Formula & Symmetry & System & Theory & Remark & Result \\
\hline
tetragonal MoTa5Ti2 & I4/mmm, #139 & - & TM & - & electronic DOS in a window of about ±0.2 eV centered on the Fermi energy 1.519 states/eV per atom \\
cubic Laves phase Cr2Ta & - & - & DFT-r2SCAN & - & electronic DOS in a window of about ±0.2 eV centered on the Fermi energy 0.848 states/eV per atom \\
trigonal ordered Ta0.5Nb0.5SiC2 & P3m1, #156 & biaxial ε∥ = -4.5%, (10-10) plane & DFT-HSE06 & doubtful & electronic DOS in a window of about ±0.2 eV centered on the Fermi energy 0.254 states/eV per atom \\
tetragonal AgAuZrHf & P4mm, #99 & - & DFT-PBEsol & - & electronic DOS in a window of about ±0.2 eV centered on the Fermi energy 0.524 states/eV per atom; average vF 4.827 10⁵ m/s; Voigt–Reuss–Hill shear modulus 61.23 GPa; Young's modulus E in the Hill approximation 160.2 GPa; elastic stiffness c11 186.1 GPa; elastic stiffness c12 117.5 GPa \\
MgScAu2 & Fm-3m & - & rSCAN & - & electronic DOS in a window of about ±0.2 eV centered on the Fermi energy 0.484 states/eV per atom; average vF 7.709 10⁵ m/s \\
YTaSbO & P4/nmm & - & DFT-r2SCAN & - & electronic DOS in a window of about ±0.2 eV centered on the Fermi energy 0.592 states/eV per atom \\
rhombohedral Ag2Si & R-3m, #166 & fixed Li2Si cell & DFT-r2SCAN & - & electronic DOS in a window of about ±0.2 eV centered on the Fermi energy 0.218 states/eV per atom; directionally averaged bare plasma frequency 5.782 eV; bare in-plane plasma frequency ωp,ab 6.432 eV; c-axis Drude plasma frequency 4.188 eV; ⟨ρλ⟩ (orientational average) 14.87 10⁻¹⁶ Ω m²; (ρλ)_ab 12.00 10⁻¹⁶ Ω m² \\
cubic MoGe & P213, #198 & - & LAK & - & electronic DOS in a window of about ±0.2 eV centered on the Fermi energy 0.687 states/eV per atom \\